Simulation summary

Ba1 N1 Nb1 O2 in P4/mmm was studied in r2SCAN shifted to the HSE06 gap, where its n(E ⊥ c) at 589 nm equals 2.37 and its refractive index at 589 nm for light polarized along c equals 4.20.

Within r2SCAN+rVV10 shifted to the HSE06 gap, Na1 P2 Rb2 Tl1 in Ibam is found to have a na(589 nm) of 3.34, a refractive index along the b axis at 589 nm of 3.18 and a refractive index at 589 nm for light polarized along c of 3.60.

Cm(IO3)3 in P21/c was studied in r2SCAN shifted to the HSE06 gap, where its refractive index along the b axis at 589 nm equals 1.95, its refractive index at 38° from [001] at a wavelength of 589 nm equals 2.00 and its refractive index n at 48° from [100] (λ = 589 nm) equals 2.05.

Ag1 Ba1 F6 Tl1 in P312 was studied in r2SCAN shifted to the HSE06 gap, where its n(E ⊥ c) at 589 nm equals 1.56 and its refractive index at 589 nm for light polarized along c equals 1.53.

Ge1 Na2 S3 in P21/c was studied in r2SCAN shifted to the HSE06 gap, where its RI at 589 nm (close to the ab-plane normal) equals 2.11, its refractive index n at 8° from [100] (λ = 589 nm) equals 2.15 and its refractive index along the b axis at 589 nm equals 2.16.

Within r2SCAN shifted to the HSE06 gap, C2 Cs1 N5 in C2/c is found to have a refractive index at 17° from [001] at a wavelength of 589 nm of 1.49, a refractive index n at 14° from [100] (λ = 589 nm) of 1.68 and a refractive index along the b axis at 589 nm of 1.96.

Cu2 Hg1 S4 Si1 in Pmn21 was studied in r2SCAN shifted to the HSE06 gap, where its na(589 nm) equals 2.91, its refractive index along the b axis at 589 nm equals 2.83 and its refractive index at 589 nm for light polarized along c equals 3.03.

Ag1 La1 S1 Sr1 Te2 in Cmcm was studied in r2SCAN+rVV10 shifted to the HSE06 gap, where its na(589 nm) equals 3.21, its refractive index along the b axis at 589 nm equals 3.32 and its refractive index at 589 nm for light polarized along c equals 3.02.

O15 Rh5 Sr6 in R32 was studied in r2SCAN shifted to the HSE06 gap, where its n(E ⊥ c) at 589 nm equals 2.15 and its refractive index at 589 nm for light polarized along c equals 3.21.

Within r2SCAN shifted to the HSE06 gap, Cs1 F6 Li1 Rh1 in P312 is found to have a n(E ⊥ c) at 589 nm of 1.62 and a refractive index at 589 nm for light polarized along c of 1.57.

Within r2SCAN shifted to the HSE06 gap + SOC, K3 Po3 Se1 Ta1 in R3m is found to have a n(E ⊥ c) at 589 nm of 2.79 and a refractive index at 589 nm for light polarized along c of 2.67.

Within r2SCAN+rVV10 shifted to the HSE06 gap, Na2InPuBr6 in R3 is found to have a n(E ⊥ c) at 589 nm of 1.89 and a refractive index at 589 nm for light polarized along c of 1.88.